Calculated properties

With r²SCAN, we obtain for monoclinic Zr4Nb2Fe3Zn3 (C2/m, #12) an enthalpy of formation of -0.11 eV atom⁻¹.
Calculations on tetragonal MgPtIn (I4mm, #107) with mBEEF (remark: doubtful: it includes the strain energy of another functional's geometry) yield an enthalpy of formation of -0.61 eV atom⁻¹.
Calculations on monoclinic Al2B4SbPAs4 (Cm, #8) with GGA-PBEsol yield an enthalpy of formation of 0.03 eV atom⁻¹.
Calculations on trigonal KLiHgF6 (P312, #149) with HSE (remark: doubtful: it includes the strain energy of another functional's geometry) yield an enthalpy of formation of -1.69 eV atom⁻¹.